MgCdSTe (space group R3m), cadmium-site silver (AgCd) (next to 1 S and 3 Te), sublattice concentration 1/8 by HSE06 => theoretical HOMO-LUMO gap 0.000 eV
RbMnCl<sub>2</sub>Br (space group I4/mcm), neutral bromine antisite on the manganese site (BrMn), 40-site supercell by DD-r²SCANH (remark: doubtful) => theoretical HOMO-LUMO gap 1.132 eV
HfNiSi (space group R-3m), neutral nickel monovacancy (VNi) (7-fold site), 36-site supercell by r2SCAN => theoretical HOMO-LUMO gap 0.000 eV
Na2MnTeO6 (space group R3), V substituting for Mn, 1 in 4 by HSE12s => theoretical HOMO-LUMO gap 3.733 eV, net spin magnetization integrated over the cell 10 μB, maximum atom-resolved spin moment 2.894 μB
Cu2HgGeS3Te (space group Cm), P substituting for Te, 1 in 4 by HSE06 (remark: doubtful: a missing or small moment may come from starting with too little spin, or none) => theoretical HOMO-LUMO gap 0.000 eV
Na<sub>2</sub>InRhO<sub>4</sub> (space group P2/m), indium-site cadmium (CdIn), sublattice concentration 1/4 by DD-r²SCANH (remark: doubtful: the k-mesh, or the interpolation on it, may be too coarse) => theoretical HOMO-LUMO gap 0.653 eV
Cd<sub>3</sub>HgTe<sub>4</sub> (space group I-42m), tellurium-site bismuth (BiTe), sublattice concentration 1/16 by r²SCAN+rVV10 => theoretical HOMO-LUMO gap 0.000 eV
Rb<sub>2</sub>CaMgSb<sub>2</sub> (space group P-4m2), neutral rubidium antisite on the calcium site (RbCa), 24-site supercell by DD-RSH-CAM => theoretical HOMO-LUMO gap 0.000 eV, net spin magnetization integrated over the cell 1 μB, maximum atom-resolved spin moment 0.154 μB
laitakarite (Bi<sub>4</sub>Se<sub>3</sub>) by HSE06+D3(BJ) => theoretical HOMO-LUMO gap 0.000 eV
InAl<sub>4</sub>P<sub>2</sub>As<sub>3</sub> (space group I-4m2), indium-site zinc (ZnIn), sublattice concentration 1/5 by r²SCAN0 => theoretical HOMO-LUMO gap 0.000 eV, net spin magnetization integrated over the cell 1 μB, maximum atom-resolved spin moment 0.076 μB
In7AlP2Sb6 (space group Pm) by HSE06 => theoretical HOMO-LUMO gap 0.048 eV
Cd<sub>5</sub>Se<sub>3</sub>Te<sub>2</sub> (space group Cm), tellurium-site arsenic (AsTe) (site 1 of 2), sublattice concentration 1/6 by HSE06 => theoretical HOMO-LUMO gap 0.000 eV
Sn<sub>2</sub>Ge<sub>5</sub>Se<sub>3</sub>Te<sub>4</sub> (space group P1), neutral selenium monovacancy (VSe) (4-fold site), 28-site supercell by HSE06 => theoretical HOMO-LUMO gap 0.000 eV
SrCaAg<sub>2</sub>As<sub>2</sub> (space group P-3m1), neutral silver antisite on the arsenic site (AgAs), 24-site supercell by LDA => theoretical HOMO-LUMO gap 0.000 eV
Sn<sub>2</sub>GeSi<sub>9</sub> (space group Pmm2), neutral germanium monovacancy (VGe), 48-site supercell by HSE06 => theoretical HOMO-LUMO gap 0.000 eV
hafnium trisulfide (space group P2<sub>1</sub>/m), hafnium-site nickel (NiHf), sublattice concentration 1/8 by HSE06 => theoretical HOMO-LUMO gap 0.880 eV
Y<sub>3</sub>RuI<sub>3</sub> (space group P2<sub>1</sub>/m), yttrium-site scandium (ScY) (12-fold site), sublattice concentration 1/12 by HSE06 => theoretical HOMO-LUMO gap 0.199 eV
Ga<sub>6</sub>NP<sub>2</sub>As<sub>3</sub> (space group Pm), gallium-site aluminum (AlGa) (site 6 of 6), sublattice concentration 1/12 by HSE06 => theoretical HOMO-LUMO gap 0.184 eV
anticotunnite lithium oxide, lithium-site rhenium (ReLi) (3-fold site), x_Re = 12.5% by r²SCAN+D3(BJ)-ATM (remark: doubtful: the moment doesn't fit the electron count, so bands are partly filled on this k-mesh) => theoretical HOMO-LUMO gap 0.000 eV
KCr<sub>5</sub>Se<sub>8</sub> (space group C2/m), neutral selenium monovacancy (VSe) (site 4 of 4), 28-site supercell by PBEsol (remark: doubtful: it relaxed to a cell whose proportions differ from the given one's by over 8%) => theoretical HOMO-LUMO gap 0.000 eV
CaLa<sub>2</sub>RuO<sub>6</sub> (space group P2<sub>1</sub>/c), calcium-site silver (AgCa), sublattice concentration 1/4 by HSE06 => theoretical HOMO-LUMO gap 0.533 eV, net spin magnetization integrated over the cell 9 μB, maximum atom-resolved spin moment 1.876 μB
Na<sub>3</sub>Ca<sub>3</sub>AlSb<sub>4</sub> (space group P6<sub>3</sub>mc), calcium-site scandium (ScCa), sublattice concentration 1/12 by HSE06 => theoretical HOMO-LUMO gap 0.451 eV
BaAg2SiSTe3 (space group Cm), Sb substituting for Si, 1 in 4 by LDA => theoretical HOMO-LUMO gap 0.000 eV
Mg<sub>2</sub>Pb<sub>3</sub>S<sub>5</sub> (space group C2/m), lead-site bismuth (BiPb) (site 1 of 2), sublattice concentration 1/12 by r²SCAN+rVV10 => theoretical HOMO-LUMO gap 0.000 eV